Task: estimate the HSE06 + Boltzmann transport with a constant mean free path result for antiperovskite Sc3InN (cell and coordinates from the r²SCAN meta-GGA) (remark: the same calculation in r2SCAN missed its lab check).
Answer: low-field ordinary Hall constant at 295 K (positive if hole-like) -3.99 ×10⁻¹⁰ m³/C

Q: What does r2SCAN + Boltzmann transport with a constant mean free path give for Sc3Cu4Ge4 (Immm, no. 71) (structure optimized with r2SCAN, axes chosen so that c > b > a) (remark: this method missed its lab check; a component's sign depends on the scattering that is assumed; so anisotropic that a polycrystal's value can lie far from the mean)?
A: The normal Hall coefficient at 295 K (low field along a, negative for n-type conduction) is 7.73 ×10⁻¹⁰ m³/C, the low-field ordinary Hall constant at 295 K for a field applied along the b direction (positive if hole-like) is 5.35 ×10⁻¹⁰ m³/C, the initial slope dρ_H/dB of the ordinary Hall resistivity at 295 K for B ∥ c (negative if electron-like) is 11.7 ×10⁻¹⁰ m³/C and the ordinary R_H at 295 K (low-field limit, directional average, negative if electron-like) is 8.26 ×10⁻¹⁰ m³/C.

Task: estimate the r2SCAN + Boltzmann transport with a constant relaxation time result for ScAg4 (I4/m, no. 87) (cell and coordinates from the r²SCAN meta-GGA) (remark: this method missed its lab check on Hall coefficients for a constant mean free path; a component's sign depends on the scattering that is assumed).
Answer: normal Hall coefficient at 295 K (low field along a, negative for n-type conduction) 1.06 ×10⁻¹⁰ m³/C, initial slope dρ_H/dB of the ordinary Hall resistivity at 295 K for B ∥ c (negative if electron-like) -0.816 ×10⁻¹⁰ m³/C and ordinary R_H at 295 K (low-field limit, directional average, negative if electron-like) 0.435 ×10⁻¹⁰ m³/C

Q: What does r2SCAN + Boltzmann transport with a constant relaxation time give for Ta2Be (I4/mcm, no. 140) (cell and coordinates from the r²SCAN meta-GGA) (remark: this method missed its lab check on Hall coefficients for a constant mean free path)?
A: The normal Hall coefficient at 295 K (low field along a, negative for n-type conduction) is 1.22 ×10⁻¹⁰ m³/C, the initial slope dρ_H/dB of the ordinary Hall resistivity at 295 K for B ∥ c (negative if electron-like) is 5.19 ×10⁻¹⁰ m³/C and the ordinary R_H at 295 K (low-field limit, directional average, negative if electron-like) is 2.54 ×10⁻¹⁰ m³/C.

Task: estimate the r2SCAN + Boltzmann transport with a constant mean free path result for L21 Pd2ZrAl (cell and coordinates from the r²SCAN meta-GGA) (remark: this method missed its lab check; the lattice has imaginary phonons at 295 K in one or more functionals; the bands' parts of the mean Hall coefficient nearly cancel, so unequal scattering could change even its sign).
Answer: low-field ordinary Hall constant at 295 K (positive if hole-like) 0.064 ×10⁻¹⁰ m³/C

Q: What does r2SCAN + Boltzmann transport with a constant relaxation time give for T2-V5SiB2 (cell and coordinates from the r²SCAN meta-GGA) (remark: this method missed its lab check on Hall coefficients for a constant mean free path)?
A: The normal Hall coefficient at 295 K (low field along a, negative for n-type conduction) is 4.19 ×10⁻¹⁰ m³/C, the initial slope dρ_H/dB of the ordinary Hall resistivity at 295 K for B ∥ c (negative if electron-like) is 7.84 ×10⁻¹⁰ m³/C and the ordinary R_H at 295 K (low-field limit, directional average, negative if electron-like) is 5.41 ×10⁻¹⁰ m³/C.

Task: estimate the r2SCAN with spin–orbit coupling + Boltzmann transport with a constant relaxation time result for BaZn5 (Cmcm, no. 63) (crystal structure from r²SCAN, lattice constants ordered c < b < a) (remark: the same calculation in r2SCAN missed its lab check on Hall coefficients for a constant mean free path).
Answer: normal Hall coefficient at 295 K (low field along a, negative for n-type conduction) 6.17 ×10⁻¹⁰ m³/C, low-field ordinary Hall constant at 295 K for a field applied along the b direction (positive if hole-like) 2.20 ×10⁻¹⁰ m³/C, initial slope dρ_H/dB of the ordinary Hall resistivity at 295 K for B ∥ c (negative if electron-like) -1.37 ×10⁻¹⁰ m³/C and ordinary R_H at 295 K (low-field limit, directional average, negative if electron-like) 2.33 ×10⁻¹⁰ m³/C

Task: estimate the r2SCAN + Boltzmann transport with a constant relaxation time result for chromium tetraboride (Immm, no. 71) (structure optimized with r2SCAN, axes chosen so that c > b > a) (remark: this method missed its lab check on Hall coefficients for a constant mean free path; the lattice has imaginary phonons at 295 K in one or more functionals; so anisotropic that a polycrystal's value can lie far from the mean).
Answer: normal Hall coefficient at 295 K (low field along a, negative for n-type conduction) 9.31 ×10⁻¹⁰ m³/C, low-field ordinary Hall constant at 295 K for a field applied along the b direction (positive if hole-like) -4.30 ×10⁻¹⁰ m³/C, initial slope dρ_H/dB of the ordinary Hall resistivity at 295 K for B ∥ c (negative if electron-like) -22.1 ×10⁻¹⁰ m³/C and ordinary R_H at 295 K (low-field limit, directional average, negative if electron-like) -5.69 ×10⁻¹⁰ m³/C

Task: estimate the HSE06 + Boltzmann transport with a constant relaxation time result for PdBe5 (F-43m) (r2SCAN structure) (remark: the same calculation in r2SCAN missed its lab check on Hall coefficients for a constant mean free path).
Answer: low-field ordinary Hall constant at 295 K (positive if hole-like) 20.7 ×10⁻¹⁰ m³/C

Task: estimate the PBEsol + Boltzmann transport with a constant relaxation time result for CaAg2Ge2 (I4/mmm, no. 139) (cell and coordinates from the r²SCAN meta-GGA) (remark: the same calculation in r2SCAN missed its lab check on Hall coefficients for a constant mean free path; the mean Hall coefficient's sign depends on the scattering that is assumed).
Answer: normal Hall coefficient at 295 K (low field along a, negative for n-type conduction) -1.00 ×10⁻¹⁰ m³/C, initial slope dρ_H/dB of the ordinary Hall resistivity at 295 K for B ∥ c (negative if electron-like) -0.409 ×10⁻¹⁰ m³/C and ordinary R_H at 295 K (low-field limit, directional average, negative if electron-like) -0.806 ×10⁻¹⁰ m³/C

Q: What does r2SCAN with spin–orbit coupling + Boltzmann transport with a constant relaxation time give for Ta3S2 (Aem2, no. 39) (at the r2SCAN equilibrium geometry, lattice constants ordered c < a < b) (remark: the same calculation in r2SCAN missed its lab check on Hall coefficients for a constant mean free path; its Fermi surface is small, so slight doping could change this greatly; so anisotropic that a polycrystal's value can lie far from the mean)?
A: The normal Hall coefficient at 295 K (low field along a, negative for n-type conduction) is 72.9 ×10⁻¹⁰ m³/C, the low-field ordinary Hall constant at 295 K for a field applied along the b direction (positive if hole-like) is 180 ×10⁻¹⁰ m³/C, the initial slope dρ_H/dB of the ordinary Hall resistivity at 295 K for B ∥ c (negative if electron-like) is -176 ×10⁻¹⁰ m³/C and the ordinary R_H at 295 K (low-field limit, directional average, negative if electron-like) is 25.7 ×10⁻¹⁰ m³/C.

Q: What does LAK + Boltzmann transport with a constant mean free path give for CsCl-type IrGa (Pm-3m) (r2SCAN structure) (remark: the same calculation in r2SCAN missed its lab check; the mean Hall coefficient's sign depends on the scattering that is assumed)?
A: The low-field ordinary Hall constant at 295 K (positive if hole-like) is -1.98 ×10⁻¹⁰ m³/C.